{"formula": "Sc4Ir3RhPt4Zn4", "sg": "P-43m", "xc": "vdW-DF-cx", "remark": "doubtful: it includes the strain energy of another functional's geometry", "formation energy [eV per atom]": -0.8}
{"formula": "AcCuF6", "sg": "R-3m", "xc": "r2SCAN", "remark": "not the ground state", "formation energy [eV per atom]": -3.1}
{"formula": "RbKHgSb", "sg": "P63mc", "xc": "MS-B86bl", "formation energy [eV per atom]": -0.3}
{"formula": "Rb2LiRhF6", "sg": "Fm-3m", "xc": "HSE06", "formation energy [eV per atom]": -2.6}